* Ba4RhAg2 (No. 12): r2SCAN meta-GGA volume-specific absorption cross-section σ_abs/V of a small sphere in H₂O (400–700 nm) 25 μm²/μm³, volume-specific absorption cross-section σ_abs/V of a small sphere in H₂O (700–1350 nm) 7.5 μm²/μm³
* AgIn2Ga2 (No. 127): r2SCAN meta-GGA volume-specific absorption cross-section σ_abs/V of a small sphere in H₂O (400–700 nm) 5.9 μm²/μm³, volume-specific absorption cross-section σ_abs/V of a small sphere in H₂O (700–1350 nm) 1.3 μm²/μm³
* Pt8Zn2Sb (No. 12): r2SCAN meta-GGA volume-specific absorption cross-section σ_abs/V of a small sphere in H₂O (400–700 nm) 15 μm²/μm³, volume-specific absorption cross-section σ_abs/V of a small sphere in H₂O (700–1350 nm) 4.0 μm²/μm³
* HoIrSn (P-62m): r2SCAN meta-GGA volume-specific absorption cross-section σ_abs/V of a small sphere in H₂O (400–700 nm) 11 μm²/μm³, volume-specific absorption cross-section σ_abs/V of a small sphere in H₂O (700–1350 nm) 7.0 μm²/μm³